Computed values

HISS run on substitutional tin (Sn_In) with additional hydrogen near the a-HfO2/a-In2O3 heterointerface, 3.0 Å into the amorphous In2O3 from interface 1 (remark: one site in one model; shallow levels aren't counted; includes a wider rearrangement of the stack) finished: stable defect charge at E_F − E_V = 0, with E_V that of a-In2O3 = 4 e, most stable charge state when E_F lies at the CBM of a-In2O3 = 2 e